formula & symmetry & method & result \\
\hline
SrCu2O4 & I41/amd, tetragonal & HSE06 & calculated least direct gap 3.06 eV; density 4.74 g/cm³; energy above competing phases 12 meV/atom \\
BeB2O4 & R-3 & HSE06 & calculated least direct gap 9.66 eV; density 3.18 g/cm³; energy above competing phases -24 meV/atom \\
In2TeSe4 & I4/m, tetragonal & HSE06 & calculated least direct gap 2.21 eV; calculated band gap with spin-orbit coupling 2.04 eV \\
Mg5Re2N8 & Pm, monoclinic & HSE06 & calculated least direct gap 3.57 eV \\
Lu4HfGe3O14 & R-3m, rhombohedral & HSE06 & calculated least direct gap 5.54 eV; calculated band gap with spin-orbit coupling 5.20 eV \\
B2TeF6 & P21, monoclinic & HSE06 & calculated least direct gap 2.55 eV \\
Al2Te5 & C2/c, monoclinic & r2SCAN+rVV10 & calculated least direct gap 1.39 eV \\
MgAl2SiP4 & Pmn21 & HSE06 & calculated least direct gap 2.70 eV \\
La2Si2O7 & P21/m, monoclinic & HSE06 & calculated least direct gap 6.69 eV \\
Si3SbAs2 & C2/m, monoclinic & HSE06 & calculated least direct gap 1.50 eV; calculated band gap with spin-orbit coupling 1.40 eV \\
LiMg12Ni4TcO18 & P4/nmm, tetragonal & r2SCAN+U & calculated least direct gap 0.97 eV \\
CaYAlGeO6 & P21, monoclinic & r²SCAN & calculated least direct gap 5.31 eV \\
LuScAl2O6 & Pmc21, orthorhombic & HSE06 & calculated least direct gap 6.60 eV; calculated band gap with spin-orbit coupling 6.37 eV \\
CuZn2GaTe4 & Pc, monoclinic & HSE06 & calculated least direct gap 1.57 eV \\
Y2Si3O9 & P63/mcm, hexagonal & HSE06 & calculated least direct gap 6.55 eV \\
BaCd2Te3 & Pmn21, orthorhombic & HSE06 & calculated least direct gap 1.83 eV \\
Cd2Be3Se4S & P21, monoclinic & HSE06 & calculated least direct gap 3.32 eV; calculated band gap with spin-orbit coupling 3.21 eV \\
K2Ba3Hf2O5ClF5 & P4/nmm, tetragonal & HSE06 & calculated least direct gap 5.17 eV \\
ordered K0.875Li0.125Si & Pa-3, cubic & r²SCAN & calculated least direct gap 2.12 eV \\
CaBi2O6 & P-31m, trigonal & HSE06 & calculated least direct gap 2.83 eV \\
Cs6Sb2Se7 & P21, monoclinic & HSE06+D3 & calculated least direct gap 2.30 eV; calculated band gap with spin-orbit coupling 2.24 eV; energy above competing phases 16 meV/atom \\
Zn2PI & I-42d, tetragonal & HSE06 & calculated least direct gap 2.85 eV; calculated band gap with spin-orbit coupling 2.68 eV \\
TlBa2Ta3O10 & P4/mmm, tetragonal & r2SCAN+rVV10 & calculated least direct gap 2.83 eV \\
K2Si4O9 & I-4, tetragonal & HSE06 & calculated least direct gap 5.81 eV \\